Relaxed structures from a DFT study of a free-standing (011) film of 12 cation layers cut from polar orthorhombic (Pca21) HfO2; polar axis c, with 3 H2O taken up on each face and 1 × (H⁺ taken off on the positive face and H⁺ added on the negative face) per 37 Å² cell

They can include metastable forms, forms that only their symmetry keeps from distorting, and reference structures, such as a clean host or a free molecule. Many lattices were held, and may come from another functional. Learned potentials proposed many of the starting structures, and made any amorphous part.

A film (12 H, 24 Hf and 54 O atoms), relaxed in r2SCAN+rVV10:
90
Lattice="5.2247 0 0 0 7.1084 0 0 0 39.1" pbc="T T F"
H 5.038 3.339 7.012
O 5.181 3.867 7.798
H 4.733 5.406 7.791
O 4.437 6.326 8.068
H 3.44 6.339 8.181
H 2.335 0.562 8.535
O 1.952 6.788 8.664
H 2.722 4.503 9.116
O 4.003 1.586 9.51
Hf 0.23 0.095 9.764
O 1.325 1.924 9.817
Hf 5.139 3.338 9.756
O 3.206 4.31 9.928
O 0.667 5.13 10.375
Hf 2.803 1.677 11.282
O 3.928 6.872 11.272
O 1.316 0.143 11.618
Hf 2.376 5.366 11.573
O 4.515 2.784 11.713
O 1.898 3.335 12.167
O 3.835 5.124 13.1
Hf 4.998 7.003 13.166
Hf 0.174 3.555 13.344
O 3.247 1.005 13.382
O 1.227 5.442 13.389
O 0.639 1.549 13.98
O 3.971 3.336 14.888
Hf 2.78 5.196 14.962
Hf 2.427 1.753 15.068
O 1.369 3.637 15.182
O 4.537 6.355 15.172
O 1.931 6.876 15.725
O 3.835 1.549 16.654
Hf 5.04 3.404 16.737
Hf 0.162 7.091 16.857
O 1.223 1.844 16.955
O 3.285 4.578 16.958
O 0.664 5.096 17.486
O 3.977 6.875 18.432
Hf 2.77 1.622 18.502
Hf 2.424 5.304 18.636
O 1.365 0.058 18.733
O 4.529 2.788 18.733
O 1.92 3.311 19.26
O 3.834 5.088 20.208
Hf 5.038 6.946 20.281
Hf 0.161 3.516 20.416
O 3.283 1.008 20.506
O 1.22 5.38 20.51
O 0.666 1.524 21.04
O 3.982 3.306 21.991
Hf 2.771 5.157 22.057
Hf 2.43 1.734 22.188
O 1.369 3.593 22.288
O 4.526 6.33 22.281
O 1.923 6.849 22.81
O 3.834 1.527 23.766
Hf 5.041 3.37 23.852
Hf 0.161 7.06 23.954
O 1.223 1.81 24.063
O 3.281 4.535 24.064
O 0.665 5.067 24.585
O 3.968 6.836 25.512
Hf 2.771 1.602 25.616
Hf 2.418 5.261 25.731
O 1.362 0.018 25.829
O 4.535 2.746 25.865
O 1.915 3.29 26.376
O 3.862 5.067 27.299
Hf 5.037 6.92 27.343
O 3.283 0.927 27.595
Hf 0.146 3.465 27.601
O 1.24 5.369 27.662
O 0.685 1.466 28.131
O 3.878 3.206 29.02
Hf 2.787 5 29.095
Hf 2.422 1.727 29.246
O 1.393 3.521 29.386
O 4.478 6.331 29.391
H 0.055 6.413 29.936
O 1.878 6.78 29.984
H 0.336 3.145 30.813
H 2.159 6.869 30.906
O 2.741 1.89 31.285
O 3.062 4.569 31.305
H 2.804 3.6 31.382
H 3.665 1.921 31.593
H 3.981 4.542 31.619
O 0.08 2.914 31.731
H 0.904 2.552 32.088

A film (12 H, 24 Hf and 54 O atoms), relaxed in r2SCAN+rVV10:
90
Lattice="5.2247 0 0 0 7.1084 0 0 0 39.2" pbc="T T F"
H 5.057 3.338 7.017
O 5.196 3.865 7.804
H 4.746 5.405 7.8
O 4.449 6.324 8.079
H 3.452 6.336 8.193
H 2.349 0.561 8.55
O 1.965 6.786 8.678
H 2.731 4.5 9.124
O 4.013 1.585 9.518
Hf 0.242 0.094 9.774
O 1.336 1.923 9.827
Hf 5.15 3.337 9.762
O 3.217 4.309 9.935
O 0.678 5.128 10.384
Hf 2.815 1.676 11.291
O 3.94 6.871 11.281
O 1.328 0.141 11.627
Hf 2.387 5.364 11.581
O 4.527 2.782 11.72
O 1.911 3.334 12.177
O 3.846 5.122 13.108
Hf 5.009 7.002 13.175
O 3.258 1.004 13.39
Hf 0.185 3.554 13.352
O 1.238 5.44 13.398
O 0.649 1.548 13.988
O 3.981 3.335 14.895
Hf 2.79 5.195 14.97
Hf 2.437 1.752 15.076
O 1.379 3.636 15.19
O 4.548 6.353 15.18
O 1.941 6.875 15.732
O 3.845 1.547 16.661
Hf 5.05 3.402 16.745
Hf 0.173 7.089 16.865
O 1.233 1.842 16.963
O 3.295 4.576 16.965
O 0.674 5.094 17.494
O 3.988 6.873 18.438
Hf 2.781 1.62 18.509
Hf 2.435 5.302 18.643
O 1.375 0.056 18.74
O 4.54 2.786 18.739
O 1.931 3.309 19.268
O 3.844 5.086 20.214
Hf 5.049 6.943 20.287
Hf 0.172 3.514 20.422
O 3.294 1.004 20.512
O 1.23 5.377 20.517
O 0.676 1.522 21.046
O 3.992 3.304 21.997
Hf 2.782 5.154 22.063
Hf 2.44 1.731 22.194
O 1.379 3.59 22.294
O 4.537 6.326 22.286
O 1.935 6.846 22.816
O 3.844 1.524 23.77
Hf 5.052 3.367 23.858
Hf 0.172 7.055 23.96
O 1.233 1.806 24.069
O 3.291 4.532 24.07
O 0.676 5.063 24.591
O 3.98 6.835 25.517
Hf 2.781 1.598 25.62
Hf 2.429 5.256 25.738
O 1.373 0.012 25.834
O 4.545 2.742 25.869
O 1.928 3.287 26.382
O 3.875 5.066 27.302
Hf 5.048 6.915 27.349
O 3.291 0.923 27.6
Hf 0.156 3.457 27.606
O 1.248 5.361 27.674
O 0.698 1.461 28.13
O 3.886 3.205 29.012
Hf 2.799 4.993 29.1
Hf 2.439 1.72 29.25
O 1.403 3.507 29.404
O 4.477 6.338 29.399
H 0.055 6.379 29.947
O 1.882 6.778 29.987
H 0.591 3.808 30.902
H 2.157 6.862 30.91
O 2.825 1.887 31.272
O 3.042 4.559 31.298
H 2.895 3.561 31.369
H 4.001 4.62 31.577
H 3.673 1.67 31.669
O 0.277 4.115 31.786
H 1.057 4.516 32.183

A film (12 H, 24 Hf and 54 O atoms), relaxed in r2SCAN+rVV10:
90
Lattice="5.2247 0 0 0 7.1084 0 0 0 39.1" pbc="T T F"
H 5.069 3.337 6.979
O 5.199 3.866 7.766
H 4.746 5.405 7.761
O 4.449 6.323 8.041
H 3.452 6.336 8.153
H 2.348 0.561 8.507
O 1.964 6.786 8.635
H 2.732 4.499 9.085
O 4.014 1.584 9.479
Hf 0.243 0.093 9.735
Hf 5.151 3.336 9.724
O 1.337 1.922 9.787
O 3.219 4.309 9.896
O 0.679 5.127 10.345
O 3.941 6.869 11.241
Hf 2.815 1.675 11.252
Hf 2.388 5.363 11.542
O 1.329 0.14 11.588
O 4.527 2.781 11.681
O 1.911 3.332 12.137
O 3.846 5.121 13.069
Hf 5.009 7 13.136
Hf 0.185 3.552 13.314
O 3.259 1.002 13.351
O 1.239 5.439 13.359
O 0.65 1.546 13.95
O 3.981 3.333 14.857
Hf 2.79 5.193 14.931
Hf 2.438 1.75 15.038
O 4.548 6.352 15.141
O 1.379 3.634 15.152
O 1.941 6.873 15.694
O 3.845 1.545 16.623
Hf 5.05 3.4 16.707
Hf 0.172 7.088 16.827
O 1.233 1.84 16.925
O 3.295 4.574 16.927
O 0.674 5.092 17.456
O 3.987 6.872 18.401
Hf 2.78 1.618 18.472
Hf 2.434 5.301 18.605
O 1.375 0.054 18.703
O 4.539 2.784 18.702
O 1.93 3.307 19.23
O 3.843 5.085 20.178
Hf 5.047 6.942 20.25
Hf 0.17 3.513 20.385
O 3.292 1.004 20.475
O 1.228 5.376 20.48
O 0.674 1.52 21.009
O 3.99 3.302 21.959
Hf 2.779 5.153 22.026
Hf 2.438 1.729 22.157
O 1.377 3.589 22.256
O 4.534 6.326 22.25
O 1.932 6.845 22.78
O 3.842 1.523 23.735
Hf 5.049 3.366 23.82
Hf 0.169 7.055 23.924
O 1.23 1.805 24.033
O 3.287 4.528 24.032
O 0.673 5.063 24.551
O 3.977 6.831 25.482
Hf 2.779 1.598 25.586
Hf 2.423 5.253 25.699
O 1.372 0.013 25.8
O 4.541 2.747 25.834
O 1.919 3.282 26.351
O 3.865 5.059 27.265
Hf 5.047 6.916 27.314
O 3.298 0.935 27.561
Hf 0.145 3.456 27.575
O 1.243 5.354 27.624
O 0.691 1.466 28.102
O 3.886 3.217 29.023
Hf 2.79 5.01 29.057
Hf 2.438 1.725 29.217
O 4.479 6.321 29.341
O 1.398 3.522 29.373
H 0.028 6.42 29.922
O 1.857 6.761 29.925
H 0.556 3.444 30.78
H 2.221 6.896 30.816
O 2.768 1.672 31.233
O 3.083 4.746 31.316
H 3.589 2.058 31.555
H 3.904 4.258 31.561
O 0.26 3.469 31.733
H 2.342 4.228 31.672
H 0.689 2.695 32.121
